* Hf(CH<sub>3</sub>O)(CH<sub>3</sub>)* on Si-terminated HfSi(210) (cell axes b < c < a): rev-vdW-DF2 minimum bond length from adsorbed-species hafnium to surface silicon 2.52 Å, shortest Hf(adsorbate)–Hf(surface) bond length 3.02 Å, minimum bond length from adsorbed-species carbon to surface hafnium 2.57 Å, minimum bond length from adsorbed-species oxygen to surface hafnium 2.22 Å, intra-adsorbate Hf–C bond length 2.27 Å, intra-adsorbate Hf–O bond length 2.08 Å